Simulation summary

r²SCAN predicts that the (001) surface of Zr2V2C3 (space group C2/m) has a surface energy of 2.38 J/m².

r²SCAN gives Mo₂Sr₅N₇(010) (space group P-1) a surface energy of 0.91 J/m².

r2SCAN+rVV10 predicts that gamma-Sr₂GeSe₄(001) has a surface energy of 0.54 J/m².

r²SCAN gives YRbP₂O₇(100) (space group P2₁/c) a surface energy of 0.65 J/m².

r²SCAN gives the (118) surface of CdZn4O5 (space group I-4m2) a surface energy of 1.19 J/m².

r²SCAN gives lead aluminate(110) (space group Ama2) a surface energy of 1.27 J/m².

r2SCAN+rVV10 gives the (101) surface of orthorhombic SrSnO3 (space group Pnma) a surface energy of 1.52 J/m².

r²SCAN predicts that Al₂Mg₃(211) (space group P4₁32) has a surface energy of 0.85 J/m².

r²SCAN predicts that the (211) surface of NaInTe2 (space group I-42d) has a surface energy of 0.32 J/m².

r2SCAN+rVV10 gives BiAgK₂Cl₆(110) (space group Fm-3m) (remark: perhaps lowered by a distortion) a surface energy of 0.22 J/m².

r2SCAN+U gives the (010) surface of Cu3VO6 (space group Cmc21) (remark: may be polar) a surface energy of 0.65 J/m².

r²SCAN gives the (101) surface of LaNiAg (space group Pnma) (no spin) a surface energy of 1.03 J/m².

r2SCAN+rVV10 gives Ir₂YSi(0001) (space group P6₃/mmc) a surface energy of 2.06 J/m².

r²SCAN gives the (211) surface of KInTe2 (space group I4/mcm) a surface energy of 0.26 J/m².

r²SCAN predicts that Sn₂AgLi₂(103) (space group I4₁/amd) has a surface energy of 0.67 J/m².

r²SCAN gives ordered Zr₀.₇₅Ti₀.₂₅O₂(101) (space group P-1) a surface energy of 1.25 J/m².

r²SCAN gives Pd₁₂Ba₂Ge₇(10-10) (space group P-6) a surface energy of 0.88 J/m².

r²SCAN gives MnP-type SnPd(001) a surface energy of 1.04 J/m².

r²SCAN gives SnSr₃Cl₈(111) (space group I4/mmm) a surface energy of 0.25 J/m².

r²SCAN gives Re₂NbTi(221) (space group Fm-3m) a surface energy of 3.41 J/m².

r²SCAN predicts that Mo₃Ti₃B₄(100) (space group Amm2) has a surface energy of 3.49 J/m².

r2SCAN+rVV10 gives the (0001) surface of HfZr2N (space group P63/mmc) a surface energy of 2.23 J/m².

r²SCAN gives OsAl₆Lu₁₇O₃₆(001) (space group P1) (remark: may be polar) a surface energy of 1.55 J/m².

r²SCAN gives Zr₄Sc₅N₁₀(20-1) (space group C2/m) a surface energy of 1.35 J/m².

LDA predicts that InZn₂AgS₄(102) (space group I-42m) has a surface energy of 0.58 J/m².

r²SCAN predicts that G-phase Al₁₂Mn(110) has a surface energy of 1.28 J/m².

r2SCAN+rVV10 gives the (10-10) surface of Hf6CO (space group P-31c) a surface energy of 2.16 J/m².

r2SCAN+rVV10 predicts that Al₂InSb₃(101) (space group Cc) has a surface energy of 0.69 J/m².

r²SCAN gives Zn₃Pt₂Gd(30-31) (space group P6/mmm) a surface energy of 1.41 J/m².

r²SCAN predicts that Ga₂CuAgO₄(11-20) (space group P-6m2) has a surface energy of 1.14 J/m².

r2SCAN+rVV10 gives Mo₃TlTe₃(11-20) (space group P6₃/m) a surface energy of 0.33 J/m².

r2SCAN+rVV10 gives InBiO₂(10-11) (space group P6₃/mmc) a surface energy of 0.95 J/m².